compound & space group & theory & electrons per atom (filled shells, Rh 4d) & band centre from the Fermi level (filled shells, Rh 4d) [eV] & electrons per atom (filled shells, Ir 5d) & band centre from the Fermi level (filled shells, Ir 5d) [eV] & electrons per atom (filled shells, B 2p) & band centre from the Fermi level (filled shells, B 2p) [eV] \\
\hline
Mg₂RhIr₅B₂ & P4/mbm, no. 127 & r2SCAN & 8.1 & -3.17 & 8.0 & -3.42 & 2.6 & -5.55 \\